Simulation summary

formula & space group & case & theory & remark & result \\
\hline
Ir5Zn2SiB2 & P4/mbm & interstitial H & r²SCAN & - & binding energy for single-H insertion -0.84 eV; relaxation volume of one H interstitial 3.2 Å3; H-induced change in net cell magnetic moment (one atom added) 0.00 Bohr magnetons \\
Ta3GeSi5 (201) surface & C2 & - & r²SCAN & on (201), next to Ta & kinetic barrier to dissociative adsorption of N2 gas with the r2SCAN meta-GGA 0.71 eV \\